[RPBE//rev-vdW-DF2] the reaction Ru(hfac)2(CO)2* → Ru(hfac)(CO)2* + hfac* on Ru(0001) precovered with 3.8 NH per nm², 1.59 nm² cell, hfac: hexafluoroacetylacetonate (remark: any barrier to entering the layer is left out; DFT didn't follow the whole path): energy of the transition state relative to the gas-phase reactant = 1.71 eV
[RPBE//rev-vdW-DF2] the reaction NiCp(NO)* → Ni(NO)* + (Cp)* on Al/Ni-terminated NiAl(110) precovered with 4.3 C2H5 per nm², 0.94 nm² cell (remark: the layer rearranges into a higher form than its reference, and a lower one may exist; a lower path may have been missed; only an estimate, as no saddle converged): energy of the transition state relative to the gas-phase reactant = 3.07 eV